DFT results

Task: estimate the DFT-r2SCAN result for Ir13Mn3 (R-3m).
Answer: mass density 19.68 g/cm3, decomposition energy ΔEd (compound minus competing phases) 47 meV/atom, cohesive energy per atom 6.55 eV atom⁻¹ and total DOS at the Fermi energy 0.72 per eV per atom

Q: What does G0W0@HSE06 give for V2CoO4 (I4_1/amd) (start: HSE06)?
A: The G0W0 quasiparticle band gap with an HSE06 starting point is 2.93 eV, the G0W0/HSE06 lowest spin-allowed direct bandgap is 2.95 eV, the spin splitting of the conduction band edge (HSE06+G0W0) is 0.10 eV and the VBM exchange splitting ΔEex (G₀W₀/HSE06) is 1.91 eV.

Q: What does DFT-r2SCAN give for Mn2IrPd2Be (P4/mmm)?
A: The shear elastic modulus is 84 GPa and the elastic modulus is 217 GPa.

Q: What does DFT-HSE06 give for NaNbN2 (R-3m)?
A: The theoretical bandgap energy is 1.91 eV.

Q: What does HSE06, with r2SCAN's spin-orbit correction and a shift set by hand give for ZnMgKSbTe (Pnma) (light: 638, lifetime: 1, gap: HSE06, bands: semilocal, shift: 0.62) (remark: with an input set by hand)?
A: The theoretical absorber band gap in the cell is 1.73 eV.

Q: What does DFT-HSE06 give for HP-bismuth oxide?
A: The theoretical bandgap energy is 2.63 eV.
As measured, Bi2O3 (P21/c) has a band gap of 2.8 eV (approximate).

Q: What does DFT-r2SCAN give for CuPd4V2 (Immm)?
A: The volume per atom is 14.1 Å³ per atom.

Task: estimate the DFT-r2SCAN result for Ba2C (Fm-3m).
Answer: formation energy per atom 0.57 eV atom⁻¹

Q: What does r2SCAN+rVV10 give for SnGaAg3O5 (I4mm)?
A: The formation energy per atom is -0.92 eV atom⁻¹.

Task: estimate the DFT-PBEsol result for Fe4Mo4GeSi3 (Pmn2_1).
Answer: formation energy per atom -0.38 eV atom⁻¹

Q: What does DFT-r2SCAN give for Sc2MnBaS5 (P6_3/mmc)?
A: The formation energy per atom is -1.80 eV atom⁻¹.

Task: estimate the DFT-PBEsol result for Fe4CoB3 (I4/mcm).
Answer: bulk modulus B0 268 GPa